DFT results

ZrNbSn [I4/mmm] by rMS-RPBEl (remark: doubtful: it includes the strain energy of another functional's geometry) => formation energy -0.48 eV/atom